When interstitial Zn in amorphous HfO2 (charge +2, Fermi level at mid-gap, mean over cells' lowest sites) is calculated with r2SCAN+rVV10 on r2SCAN geometries (remark: not checked against measurements; a learned potential made the glass; the glass settled further in some cells), the insertion energy relative to bulk Zn is -0.45 eV and the solution energy (atomic Zn reference) is -2.13 eV.
When C on O's site next to Si on Ga's site in beta-Ga2O3 in C2/m (charge -1, at a 4-fold site of O and a 4-fold site of Ga, Cs symmetry, local vibrational mode: the 2nd highest of 2) is calculated with r²SCAN (remark: its lab check passed, but had no case like this; may lie within the host's longitudinal optical band), the harmonic frequency ω is 817 cm-1.
When an H atom (neighbours Ga at 1.63 Å (which has 3 O), Zn at 1.88 Å (4 O); nearest O at 2.70 and 2.73 Å) at an O vacancy holding one H (charge +1; as H on metal; the missing O was bonded to 2 Ga and 1 Zn; nearest metals Ga at 1.8 Å, Zn at 1.9 Å, Ga at 2.8 Å, Ga at 3.2 Å and In at 3.5 Å) in amorphous mixed oxide of indium, gallium and zinc in the atomic proportions 10:1:1 is calculated with r²SCAN (remark: such values missed their lab check, which had only other elements; a learned potential made the glass), the electric quadrupole coupling constant C_Q of the ²H nucleus is 0.067 MHz and the quadrupolar asymmetry parameter ηQ is 0.18.
When decomposition of adsorbed SiH3SiH to adsorbed SiH3 and adsorbed SiH on Co/Si-terminated CoSi2(110) is calculated with harmonic transition-state theory on RPBE//rev-vdW-DF2 (remark: the barrier may be far too high, as the path may not begin at the reactant's lowest pose), the log10 of the forward rate constant in s⁻¹ at 200 °C is 4.0, the log10 of the forward rate constant in s⁻¹ at 300 °C is 5.8, the log10 of the forward rate constant in s⁻¹ at 400 °C is 7.0 and the log10 kb (s⁻¹ per site, unit coverages) at 300 °C is 3.5.
When MoSi2 (C11b), (114)[1-10] symmetric tilt GB, Mn on Si site (one solute atom per 0.81 nm²) is calculated with PBEsol (remark: not checked against measurements; the fracture surfaces are metastable), the Rice-Wang change in work of separation per solute atom, solute left in its as-cleaved position (negative if embrittling) is 1.43 eV.
When S-covered Mo(211) at a coverage of 16.5 S atoms/nm², starting from the clean surface (0.97 nm² cell) is calculated with r2SCAN+rVV10 (remark: a rebuilt layer, which a real surface needn't reach; r2SCAN+rVV10's magnetism here may be an artefact), the mean Bader charge per added sulfur atom bonded to 3 Mo is -0.80 e and the average S–Mo bond length of added S bonded to 3 Mo is 2.435 Å.
When Fe migration by the interstitial mechanism in theta-Al2O3 in C2/m (path: the lowest for long-range travel along one line, charge +1) is calculated with PBEsol (remark: not checked against measurements), the migration energy is 0.23 eV and the ΔVm (> 0 if the migration barrier rises under compression) is 0.2 Å3.
We ran BEEF-vdW on rescaled rev-vdW-DF2 geometries on sulfur incorporated at one Si lattice site 0.4 Å beneath the ZrSi2(021) surface (Si-terminated) (axes c < a < b) (remark: the same calculation in rev-vdW-DF2 missed its lab check on pure metals) and found that its formation energy of substitutional S on the Si site relative to H2S(g) − H2(g) and Si(s) is -1.53 eV and its ΔE_seg (this site minus the equivalent site at 5.3 Å depth) is -1.68 eV.
We ran rev-vdW-DF2 on CH3O(ads) on Cl-precovered Ru(0001) with an Cl areal density of 5.9 × 10^14 cm⁻² (1.02 nm² cell) and found that its adsorbate net charge from Bader charge analysis is -0.43 e, its ΔΦ (after minus before adsorption) is -0.32 eV and its highest harmonic vibrational frequency of the adsorbate is 3019 cm-1.
When an additional N atom in a-W2C (in one cell, at the most stable site, with nearby atoms W 1.99, W 2.00, W 2.01, W 2.15, W 2.22 Å away, without zero-point energy) is calculated with RPBE on rescaled r2SCAN geometries (remark: not checked against measurements; a most stable site has a host atom moved to another place, and a lower one may have been missed; a learned potential made the glass), the dissolution energy per atom from gaseous N2 at the most stable site is -0.35 eV.
When an unsupported Ø 0.64 nm nanowire with [001] axial orientation, made of ditantalum silicide in #140 (10 atoms per repeat, as Ta6Si4) is calculated with RPBE on rescaled r2SCAN geometries (remark: not checked against measurements), the per-atom excess energy E_exc vs. bulk (0 K, extra atoms vs. diamond Si) is 1.512 eV atom⁻¹ and the surface energy per nominal area at 0 K (excess atoms referenced to diamond-cubic Si) is 2.36 J/m².
When Ni at the coincidence interface of Rh(111) with N-terminated WC-type TaN(0001) (most stable site, one solute atom per 1.00 nm², matched at 16:13 surface cells, rotated by 13.9°, TaN strained by 1.5% and 1.5%) is calculated with r²SCAN (remark: an idealized interface, with no sites tried inside the TaN), the solute-to-nearest-N distance for the Ni solute is 2.12 Å, the solute-to-nearest-Rh distance for the Ni solute is 2.52 Å, the net atomic charge of the Ni solute (Bader) is 0.45 e, the Hirshfeld magnetic moment of the Ni solute is 0.89 μB and the Voronoi cell volume of the Ni solute is 12.7 Å3.